First-principles data

monoclinic NiAu(001) (space group C2/m, #12), thickness t = 17.1 Å by vdW-DF-C09 (remark: doubtful: it includes the strain energy of another functional's geometry) → surface energy σ 2.06 J/m^2
trigonal LiAlS2 (lithium aluminum disulfide) (space group P3m1, #156), (11-20) surface, thickness t = 11.3 Å by PET-MAD-S 1.6 (machine-learned potential) → surface energy σ 0.32 J/m^2
tetragonal ordered Hf0.5Ti0.5N(110) (space group P4/mmm, #123), thickness t = 10.9 Å by PW91 (remark: doubtful: it includes the strain energy of another functional's geometry) → surface energy σ 1.23 J/m^2
orthorhombic Fe3NiB2(110) (space group Fmm2, #42), thickness t = 3.6 Å by PBEsol → surface energy σ 2.82 J/m^2
tetragonal MnFePdNi(110) (space group P4mm, #99), thickness t = 3.8 Å by PBEsol → surface energy σ 2.08 J/m^2
tetragonal Cu2ZnPbS4(100) (space group I-4, #82), thickness t = 8.3 Å by revPBE+D3(BJ) (remark: doubtful: it includes the strain energy of another functional's geometry) → surface energy σ 0.72 J/m^2
hexagonal Si2CGe(10-10) (space group P6_3mc, #186), thickness t = 14.7 Å by PBEsol → surface energy σ 0.27 J/m^2
rhombohedral PbSiGe2(11-20) (space group R3m, #160), thickness t = 4.2 Å by PET-MAD-S 1.6 (machine-learned potential) → surface energy σ 0.69 J/m^2